Calculated properties

Task: estimate the HSE06 result for cubic potassium borohydride (F4̄3m).
Answer: calculated minimum direct band gap 7.68 eV

Task: estimate the HSE06 result for PdNa₂Sb₂ (Cmcm).
Answer: calculated minimum direct band gap 0.62 eV and calculated SOC-corrected band gap 0.61 eV

Q: What does HSE06 give for TiLuO₃Cl (C2/m)?
A: The calculated minimum direct band gap is 4.88 eV.

Task: estimate the r2SCAN+rVV10 result for ScAgS₂ (P3m1) (without spin polarization).
Answer: calculated minimum direct band gap 2.25 eV

Task: estimate the r2SCAN result for ordered Ge₀.₂₅Si₀.₇₅O₂ (C2).
Answer: calculated minimum direct band gap 5.62 eV

Q: What does HSE06 give for NO₂ClF₆ (Cmmm)?
A: The calculated minimum direct band gap is 3.76 eV.

Q: What does HSE06 give for CsRb2BiF6 (Pmmm)?
A: The calculated minimum direct band gap is 6.23 eV and the crystallographic density D_x is 5.01 g cm⁻³.

Q: What does r2SCAN give for TaCaCsO₄ (P2₁/m)?
A: The calculated minimum direct band gap is 2.91 eV.

Q: What does HSE06 give for KCaI3 (Cmcm)?
A: The calculated minimum direct band gap is 4.77 eV.

Q: What does HSE06 give for HgCdC₂O₆ (P2)?
A: The calculated minimum direct band gap is 4.11 eV.

Task: estimate the r2SCAN+rVV10 result for BaGa2Te4 (C222).
Answer: calculated minimum direct band gap 1.14 eV

Q: What does HSE06 give for zinc-blende ZnS?
A: The calculated minimum direct band gap is 3.37 eV.
In the lab, ZnS (F-43m) shows a band gap of 3.6 eV (β, 0 K).

Task: estimate the HSE06 result for Pb4Te3S (Pm-3m).
Answer: calculated minimum direct band gap 0.34 eV

Q: What does r2SCAN+rVV10 give for MgNa₂H₄ (Cmce)?
A: The calculated minimum direct band gap is 4.25 eV.

Task: estimate the HSE06 result for rubidium fluorosulfite (Cm).
Answer: calculated minimum direct band gap 5.06 eV

Task: estimate the HSE06 result for InCs₂F₅ (P4/mmm).
Answer: calculated minimum direct band gap 7.10 eV